Simulation summary

Q: What does r²SCAN give for a v_Ta× center in TiTaRu₂ (P4/mmm) (32-atom simulation cell, with respect to the elemental phases) (remark: doubtful: it includes the strain energy of another functional's geometry)?
A: The formation enthalpy is 0.73 eV.

Task: estimate the MACE-MPA-0 (machine-learned potential) result for an Y_La× center (site 2 of 3) in La₃YO₆ (Cm) (30-atom simulation cell, with respect to the elemental phases).
Answer: formation enthalpy 0.01 eV

Task: estimate the GGA-PBEsol result for a v_Ag× center in CoAgAl₂ (P4/mmm) (32-atom simulation cell, with respect to the elemental phases).
Answer: formation enthalpy 0.59 eV

Q: What does GGA-PBEsol give for a Bi_Ru× center in BiRuO₃ (R3c) (30-atom simulation cell, with respect to the elemental phases)?
A: The formation enthalpy is 0.49 eV.

Task: estimate the DFT-LDA result for a Va_O× center in rutile VO₂ (in the oxygen-rich limit, using a cell of 24 atoms).
Answer: formation enthalpy 4.38 eV

Q: What does optB88-vdW give for a v_In× center (site 1 of 2) in ScIn₂AlO₆ (R3) (40-atom simulation cell, with respect to the elemental phases) (remark: doubtful: it includes the strain energy of another functional's geometry)?
A: The formation enthalpy is 8.00 eV.

Task: estimate the PET-OMAD-S (machine-learned potential) result for a v_N× center (site 2 of 3) in ordered W₀.₈Mo₀.₂N (P-6m2) (40-atom simulation cell, with respect to the elemental phases).
Answer: formation enthalpy 0.52 eV

Q: What does rev-vdW-DF2 give for a Seᵢ× center in 1T-PtSe₂ (in-plane strain: +2.4% biaxial, plane: (0001), cell size: 27 atoms, μ_Se at the Se-rich limit)?
A: The formation enthalpy is 2.48 eV.

Q: What does GGA-PBE give for a v_In× center in InGaNAs (R3m) (28-atom simulation cell, with respect to the elemental phases)?
A: The formation enthalpy is 3.10 eV.

Q: What does SevenNet-l3i5 (machine-learned potential) give for a Geᵢ× center in ordered Sn₀.₅Ge₀.₂₅Si₀.₂₅O₂ (C2) (24-atom simulation cell, with respect to the elemental phases)?
A: The formation enthalpy is 0.91 eV.

Task: estimate the r2SCAN+D4 result for a Liᵢ× center in Cd₅ZnS₃Se₃ (P3m1) (48-atom simulation cell, with respect to the elemental phases).
Answer: formation enthalpy -0.15 eV

Q: What does SevenNet-l3i5+D3(BJ) (machine-learned potential) give for a Liᵢ× center in trigonal Se (P3₂21) (27-atom simulation cell, with respect to the elemental phases)?
A: The formation enthalpy is -1.43 eV.